Computed values

| compound | space group | case | functional | remark | result |
|---|---|---|---|---|---|
| CsMgBi | P4/nmm | (100) surface, 7.5 Å film | BLYP+D3(BJ) | doubtful: it includes the strain energy of another functional's geometry | γ_surf 0.6 J m⁻² |
| tetragonal ScCs₂Cl₅ | P4/mmm | Mg-for-Sc substitution (Mg_Sc), substituted fraction x = 1/4 | PBEsol | doubtful: the moment doesn't fit the electron count, so bands are partly filled on this k-mesh | total spin magnetic moment of the cell 0.796 Bohr magnetons; maximum site-projected spin moment 0.120 Bohr magnetons |
| NaCl-type manganese mononitride | - | Ru-for-Mn substitution (Ru_Mn), substituted fraction x = 1/16 | PBEsol | not the ground state | electronic DOS in a window of about ±0.4 eV centered on the Fermi energy 0.645 states/eV per atom; spin polarization around the Fermi energy -17.34 %; total spin magnetic moment of the cell 41.15 Bohr magnetons; maximum site-projected spin moment 2.490 Bohr magnetons |
| monoclinic Pd₃PtTe₈ | C2/m | neutral Pt antisite on the Pd site (Pt_Pd) (site 1 of 2), 36-atom supercell, elemental reference states | HSE06 | doubtful: it includes the strain energy of another functional's geometry | E_form -0.3 eV |
| PbCuY | - | film with its surfaces parallel to the (101̄0) planes, roughly 8 Å in thickness, outermost Cu sites occupied by Ni | PBEsol | - | electronic DOS in a window of about ±0.2 eV centered on the Fermi energy 0.767 states/eV per atom |
| monoclinic InSc₂Y₃N₆ | P2/m | neutral Sc antisite on the Y site (Sc_Y) (site 2 of 2), 24-atom supercell, elemental reference states | HSE06 | - | E_form -0.5 eV |
| rhombohedral Al₂Mo₃W₃ | R32 | neutral Mo vacancy defect (v_Mo), 32 atoms/cell | HISS | - | electronic DOS in a window of about ±0.4 eV centered on the Fermi energy 0.358 states/eV per atom |
| tetragonal Ni₅Pt₄Fe₃ | P4̄m2 | neutral Pt vacancy defect (v_Pt) (next to 4 Fe and 8 Ni), 48 atoms/cell | r²SCAN | - | electronic DOS in a window of about ±0.4 eV centered on the Fermi energy 0.594 states/eV per atom; spin polarization around the Fermi energy -52.92 %; total spin magnetic moment of the cell 61.15 Bohr magnetons; maximum site-projected spin moment 3.430 Bohr magnetons |
| monoclinic indium vanadate | C2/m | - | HSE06 | - | enthalpy of formation -2.1 eV per atom |
| monoclinic Pb₃S₂Se | Cm | N-for-Se substitution (N_Se) (site 2 of 2), substituted fraction x = 1/6 | WC | - | computed widest DOS gap near the Fermi level EF 0.278 eV; computed energy gap between occupied and unoccupied states 0.000 eV |
| NdRu2Ge2 | I4/mmm | (100) surface, 6.3 Å film | TASK | 4f levels left out | computed E_gap 0.0 eV |
| Y8C2Bi3Sb | Amm2 | - | HSEsol+SOC | - | computed E_gap 0.0 eV |